1. ZnMe2 adsorbed on Si(100)-(2×1), with one H on each dimer atom, coverage 0.85 per nm², intact: r2SCAN+rVV10 (remark: not checked against measurements; at best metastable, as a reacted form is lower in r2SCAN+rVV10) adsorption energy (negative if bound) -0.39 eV
2. 2,3-dimethyl-1,3-butadiene adsorbed on α-cristobalite SiO2(101) with 4.9 single silanols per nm², coverage 0.61 × 10¹⁴ cm⁻², molecular state: RPBE-D3//r2SCAN+rVV10 (remark: the same calculation in r2SCAN+rVV10 missed its lab check) adsorption energy (negative if bound) -0.59 eV
3. SiCl4 on F-terminated monoclinic HfO2(-111), 18.3 F per nm², coverage 0.76 × 10¹⁴ cm⁻², molecular state: RPBE-D3//r2SCAN+rVV10 (remark: not checked against measurements; the surface is metastable, as it has a lower form) adsorption energy (negative if bound) -0.37 eV
4. BF3/β-Si3N4(0001) with 6.0 OH and 6.0 NH per nm², coverage 0.67 × 10¹⁴ cm⁻², molecular state: ωB97M-V//r2SCAN+rVV10 (remark: not checked against measurements; the surface is metastable, as it has a lower form; a bond of the surface opens) adsorption energy (negative if bound) -0.87 eV
5. CH4 over Ru(0001) partly covered by a (2×2) O adlayer of one-quarter monolayer in hcp threefold hollows, coverage 0.99 × 10¹⁴ cm⁻², molecular state: vdW-DF2 (remark: not checked against measurements) adsorption energy (negative if bound) -0.19 eV
6. SiMe4 adsorbed on fluorinated α-Al2O3(0001), with 15.3 bridging F per nm², coverage 0.73 × 10¹⁴ cm⁻², molecular state: r2SCAN+rVV10 (remark: not checked against measurements) adsorption energy (negative if bound) -0.28 eV
7. EtSH/Mo(110) (clean surface), coverage 0.89 × 10¹⁴ cm⁻², molecular state: rev-vdW-DF2 (remark: the same calculation in r2SCAN+rVV10 missed its lab check; at best metastable, as a reacted form is lower in r2SCAN+rVV10) adsorption energy (negative if bound) -1.74 eV